{"compound": "low-density a-InGaZnO4 (ρ = 5.53 g/cm³)", "system": "Zn atom (bonded to 4 O; 3.96 Å from the defect) at an O vacancy (charge +2; the missing O was bonded to 3 Ga and 1 Zn; nearest metals Ga at 2.1 Å, Zn at 2.3 Å, Ga at 2.4 Å, Ga at 2.4 Å and Ga at 3.1 Å)", "method": "LAK on r2SCAN geometries", "remark": "such values missed their lab check; a learned potential made the glass", "nuclear quadrupole coupling constant C_Q of ⁶⁷Zn [MHz]": -26.8}